{"compound": "cubic germanium dioxide", "space_group": "I-43m, #217", "method": "HSE06", "magnetic moment per atom [μB/atom]": 0.00}